Simulation summary

compound & space group & case & method & remark & result \\
\hline
C5 Ta2 Zr4 & C2/m & S at the C position (S$_{C}$) (site 2 of 3), 1 in 15 & r2SCAN meta-GGA & - & lattice constant a 5.767 Å; lattice constant b 9.809 Å; lattice constant c 5.721 Å; mean distance from the doped site to its 6 nearest neighbours 2.464 Å; change in volume per atom 2.193 % \\
Ag3 F4 Li1 Pb4 Te4 & I$\bar{4}$2m & - & HSE06 hybrid DFT & - & formation energy -1.15 eV/atom \\
RbO2 & C2/c & (010) surface, 6.8 Å film & DFT (PBEsol) & - & surface energy 0.22 J/m2 \\
Po1 Zr1 & P6$_3$/mmc & (10$\bar{1}$0) face, 6.5 Å film & HSE06 hybrid DFT & doubtful: it includes the strain energy of another functional's geometry & surface energy 0.20 J/m2 \\
NbW3Se8 & Pmm2 & - & r²SCAN+D3(BJ) & - & density of states within about 0.4 eV of the Fermi level 0.261 states/eV per atom \\
CaLaPTe & R3m & (11-20) surface, 15.1 Å film & HSE12 & - & calculated smallest direct gap 1.550 eV \\
AgNCO & R-3 & Co substituting for Ag, 16.7% Co & r2SCAN meta-GGA & - & calculated widest gap near the Fermi level 1.679 eV; calculated gap between filled and empty levels 1.679 eV \\
Al8 Ti1 & I4/mmm & (110) face, 12.2 Å film & DFT (PBEsol) & - & density of states within about 0.2 eV of the Fermi level 0.570 states/eV per atom \\
Al1 Ga2 In1 P4 & I$\bar{4}$ & neutral Al vacancy defect (Vac$_{Al}$), 40-atom cell & r2SCAN meta-GGA & - & mean outward shift of the defect site's first shell of neighbours -0.012 Å; largest shift of a host atom 0.052 Å \\
F2 Fe1 & - & (001)-oriented slab, about 10 Å thick, with H for the outermost F & r2SCAN meta-GGA & - & magnetic moment 1.33 μB/atom \\
Ag2 Ba2 S2 Se1 & C2/m & (001) face, 5.9 Å film & MACE-MPA-0+D3(BJ) (machine-learned potential) & - & surface energy 0.46 J/m2 \\
Ca2Cu3Ge & P63/mmc & - & r2SCAN meta-GGA & - & density of states within about 0.4 eV of the Fermi level 0.394 states/eV per atom \\